Computed values

hydroxylated monoclinic ZrO2(001) with 7.5×10¹⁴ cm⁻² bridging OH groups, reaction O-H* + O-Hf(C5H5)(NMe2)2* → (O)2Hf(C5H5)(NMe2)* + HNMe2 (later ligand exchange; following O-H* + HfCp(NMe2)3 → O-Hf(C5H5)(NMe2)2* + HNMe2; the grafted Hf is bonded to two O and one OH of the surface), 1.07 nm² slab cell
functional: transition-state theory on rev-vdW-DF2//r2SCAN+rVV10
remark: r2SCAN+rVV10 missed its lab check on barriers; the products lie above the transition state
log10 of k in 1/s for the activated step at a temperature of 100 °C: 9.3
log10 of k in 1/s for the activated step at a temperature of 200 °C: 10.0
log10 of k in 1/s for the activated step at a temperature of 300 °C: 10.5
log10 of k in 1/s for the activated step at a temperature of 400 °C: 10.8

amorphous In-Ga-Zn oxide (In:Ga:Zn = 4:1:1), O atom (bonded to 2 In and 1 Ga; 3.80 Å from the defect) at interstitial H (charge +1; as a hydroxyl; nearest metals Ga at 2.4 Å, In at 2.7 Å, In at 2.7 Å, Ga at 2.9 Å and Ga at 3.1 Å)
functional: r²SCAN
remark: not checked against measurements; a learned potential made the glass; without the cell's charged background, about 0.2 eV higher per unit of positive charge; with the core hole its sign may differ
initial-state ΔBE(O 1s) vs. the O mean in the defect-free film: 0.38 eV
O 1s binding energy shift in the initial-state approximation, relative to the same atom without the defect: 0.27 eV

Σ3 (112)[1-10] symmetric tilt grain boundary in bcc Fe
functional: r²SCAN
remark: r2SCAN probably overstates its magnetism
minimum Fe-Fe distance: 2.45 angstrom

dangling bond of a carbon antisite (top-layer silicon site, bonded to three carbon atoms) near the polar-face 4H-SiC–SiO2 interface of model 4, 0.9 Å into the 4H-SiC from interface 1, the Si face, (0001), of 4H-SiC against SiO2, total charge 0, reaction: C-H → bare C + H on a nearby anion
functional: RPBE
remark: one path at one site in one model; the products have a lower arrangement; the same calculation in HSE06 missed its lab check
backward barrier: 0.20 eV
reaction energy (negative = exothermic): 3.62 eV